First-principles data

WGeSi in I4mm, (110) face, 11.6 Å thick layer by DFT-PBE → average nearest-neighbour interatomic distance 2.567 Å, film thickness t from the outermost nuclear positions 9.719 Å, shortest interatomic distance d<sub>min</sub> 2.496 Å
PtNi<sub>4</sub> in C2/m, (100) face, 3.6 Å thick layer by DFT-PBEsol → average nearest-neighbour interatomic distance 2.395 Å, film thickness t from the outermost nuclear positions 2.528 Å, shortest interatomic distance d<sub>min</sub> 2.364 Å
tetragonal rutile VO<sub>2</sub>, (001) face, 5.6 Å thick layer by DFT-PBEsol → average nearest-neighbour interatomic distance 1.775 Å, film thickness t from the outermost nuclear positions 4.413 Å, shortest interatomic distance d<sub>min</sub> 1.741 Å
In<sub>5</sub>P<sub>4</sub>As in R3m, (11-20) face, 4.2 Å thick layer by DFT-PBE → average nearest-neighbour interatomic distance 2.525 Å, film thickness t from the outermost nuclear positions 2.897 Å, shortest interatomic distance d<sub>min</sub> 2.509 Å
hexagonal close-packed Zn, (0001) face, 12.4 Å thick layer by DFT-PBE → average nearest-neighbour interatomic distance 2.633 Å, film thickness t from the outermost nuclear positions 10.17 Å, shortest interatomic distance d<sub>min</sub> 2.633 Å
In<sub>2</sub>GaAl<sub>2</sub>P<sub>5</sub> in R3m, (11-20) face, 8.0 Å thick layer by DFT-PBEsol → average nearest-neighbour interatomic distance 2.374 Å, film thickness t from the outermost nuclear positions 6.783 Å, shortest interatomic distance d<sub>min</sub> 2.319 Å
ZrNbCN in P3m1, (11-20) face, 7.8 Å thick layer by DFT-PBEsol → average nearest-neighbour interatomic distance 2.133 Å, film thickness t from the outermost nuclear positions 6.338 Å, shortest interatomic distance d<sub>min</sub> 2.048 Å
Hf<sub>2</sub>CoAuSn<sub>2</sub> in R3m, (11-20) face, 6.6 Å thick layer by DFT-PBEsol → average nearest-neighbour interatomic distance 2.548 Å, film thickness t from the outermost nuclear positions 5.037 Å, shortest interatomic distance d<sub>min</sub> 2.419 Å
B1 LiCl, (110) face, 3.6 Å thick layer by DFT-PBE → average nearest-neighbour interatomic distance 2.294 Å, film thickness t from the outermost nuclear positions 1.949 Å, shortest interatomic distance d<sub>min</sub> 2.294 Å
IrRh in Pmmm, (110) face, 4.4 Å thick layer by DFT-PBE → average nearest-neighbour interatomic distance 2.645 Å, film thickness t from the outermost nuclear positions 2.194 Å, shortest interatomic distance d<sub>min</sub> 2.626 Å
r-BN in R3m, freestanding sheet, number of layers: 2 by r²SCAN+rVV10 → average nearest-neighbour interatomic distance 1.443 Å, thickness between the outermost atoms 3.293 Å, average spacing between adjacent layers 3.291 Å
ZrTi2NbN4 in R3m, (11-20) surface, 6.1 Å film by DFT-PBEsol → average nearest-neighbour interatomic distance 2.028 Å, film thickness t from the outermost nuclear positions 4.710 Å, shortest interatomic distance d<sub>min</sub> 1.917 Å
1T-HfSe<sub>2</sub> in P-3m1, freestanding sheet, number of layers: 2 by PBE+D3(BJ) → average nearest-neighbour interatomic distance 2.673 Å, thickness between the outermost atoms 9.272 Å, average spacing between adjacent layers 6.103 Å
LuAuGe in P6<sub>3</sub>mc, (11-20) face, 6.7 Å thick layer by DFT-PBE → average nearest-neighbour interatomic distance 2.762 Å, film thickness t from the outermost nuclear positions 5.087 Å, shortest interatomic distance d<sub>min</sub> 2.667 Å
rhombohedral GeSe, (11-20) face, 7.8 Å thick layer by DFT-PBEsol → average nearest-neighbour interatomic distance 2.572 Å, film thickness t from the outermost nuclear positions 5.852 Å, shortest interatomic distance d<sub>min</sub> 2.545 Å
InGaN<sub>2</sub> in Pmc2<sub>1</sub>, (010) face, 11.7 Å thick layer by DFT-PBEsol → average nearest-neighbour interatomic distance 1.979 Å, film thickness t from the outermost nuclear positions 9.575 Å, shortest interatomic distance d<sub>min</sub> 1.931 Å